DFT results

Crystal, Space group, System, Method, Remark, ΔH_f [eV/atom], lab value
Ga2TeSe, R3m, "sheet, 1 layer", PBE+D3(BJ), -, -0.3, -
Sb4SeTe5, Cm, -, PBE+D3(BJ), doubtful: it includes the strain energy of another functional's geometry, -0.1, -
BiSb3Te6, Cm, "sheet, 1 layer", PBE+D4, doubtful: it includes the strain energy of another functional's geometry, -0.1, -
scandium trichloride (ScCl3), R-3, -, DFT (LDA), -, -2.4, formation enthalpy = -925.1 kJ/mol (298 K)
Mo6MnFeAl4, I4mm, -, PET-OMat-S (machine-learned potential), -, -0.1, -
TiNbSi4, Pmma, -, PET-MAD-S 1.6 (machine-learned potential), -, -0.5, -
Nb2WMo3S6Se6, P-62m, -, DFT (LDA), doubtful: it includes the strain energy of another functional's geometry, -1.0, -
Mo3SeS5, -, sheet, AM05, doubtful: it includes the strain energy of another functional's geometry, -0.9, -
In4GaP2As3, Imm2, -, PBE+D3, doubtful: it includes the strain energy of another functional's geometry, -0.3, -
La2Ni2Ga3Al, Cmmm, -, DFT-PBE, -, -0.6, -
PtNiGeSi, Pmc21, -, DFT-PBEsol, doubtful: it includes the strain energy of another functional's geometry, -0.5, -
Zn5S3SeTe, Imm2, -, PBEsol+D3(BJ), doubtful: it includes the strain energy of another functional's geometry, -0.6, -
half-Heusler LuNiSb, F-43m, -, DFT-r2SCAN, doubtful: it includes the strain energy of another functional's geometry, -1.0, -
InGaSe2, P63mc, -, r2SCAN+D3(BJ), doubtful: it includes the strain energy of another functional's geometry, -0.6, -
Ga4As3P, P-43m, -, PET-MAD-S 1.6 (machine-learned potential), -, -0.5, -
Hf6S10TeSe, -, sheet, DFT-r2SCAN, doubtful: it includes the strain energy of another functional's geometry, -1.7, -
In2GaAl2As5, R3m, -, DFT-PBEsol, -, -0.3, -
GaBP2, P3m1, -, PET-MAD-S 1.6 (machine-learned potential), -, -0.2, -
Ag5Cl3I2, Immm, -, DFT-PBEsol, -, -0.4, -
dithallium oxide (Tl2O), R-3m, "sheet, 1 layer", PBE+D3, doubtful: it includes the strain energy of another functional's geometry, -0.5, -
TaWMo3P5, P3m1, -, PET-OMat-S (machine-learned potential), -, -0.7, -
LaScNb2O8, I-4, -, MACE-MPA-0 (machine-learned potential), -, -3.2, -
Ga2AlPAs2, P3m1, -, DFT-PBEsol, -, -0.4, -
In3GaTe4, I-42m, -, PET-MAD-S 1.6 (machine-learned potential), -, -0.4, -
VMoN2, P-6m2, -, DFT (LDA), doubtful: it includes the strain energy of another functional's geometry, -1.3, -
Nb4CN, P2_1/m, -, r2SCAN+rVV10, doubtful: it includes the strain energy of another functional's geometry, -0.8, -
BaTiTe3, P6_3/mmc, -, LAK, doubtful: it includes the strain energy of another functional's geometry, -1.1, -
ZrTi2N3, P-3m1, -, DFT-r2SCAN, -, -1.9, -
LiInAg6O4, R-3m, -, DFT-r2SCAN, -, -0.4, -
HfSnSe4, P2/m, -, RPBE, doubtful: it includes the strain energy of another functional's geometry, -0.7, -
TiCrTe4, C2/m, "sheet, 1 layer", rev-vdW-DF2, -, -0.3, -
Ag3BiSe3, R3c, -, AM05, -, -0.1, -